DFT results

We ran rVV10 on substitutional phosphorus on the sulfur site (next to 3 Mo) in MoSSe3Ta [P3m1, #156] (1 out of 6) and found that its ΔE_sub is 1.5 eV. When CdCl8HgK2Pd [Cm, #8] is calculated with DFT-PBEsol (remark: doubtful), the electron effective mass m* is 2.42 mₑ. When Al substituting for Sn in Cu2ZnSnS4 [P-42c] (1 in 4) is calculated with DFT-r2SCAN, the ΔE_sub is -1.8 eV. We ran DFT-PBEsol on a (0 0 1)-oriented surface of InNb4Se4Te4 [F-43m, #216] (film thickness 5.5 Å) and found that its density of states N(E) averaged over approximately EF ± 0.2 eV is 0.812 states/eV per atom. We ran DFT-PBEsol on Sc2LiAlGa [Pmc21] and found that its density of states N(E) averaged over approximately EF ± 0.4 eV is 0.738 states/eV per atom, its highest Γ-point phonon frequency of the simulation cell is 421.4 cm⁻¹ and its excess enthalpy over a mechanical mixture of P4/mbm Sc2LiGa2 and P4/mbm Sc2LiAl2 is -0.877 meV/atom. We ran BEEF-vdW on substitutional zinc on the aluminum site in zirconium aluminum carbide Zr5AlC2 [P-6m2, #187] (1 out of 4) and found that its density of states N(E) averaged over approximately EF ± 0.4 eV is 0.640 states/eV per atom. We ran r2SCAN-L on the strontium iridium tin antimonide SrIr2SnSb [P4/nmm, #129] (remark: doubtful: it includes the strain energy of another functional's geometry) and found that its formation enthalpy is -0.5 eV/atom. We ran DFT (LDA) on the (111) surface of Ca2RuH6 [Fm-3m] (12.3 Å film) and found that its E_vac − E_VBM is 4.1 eV.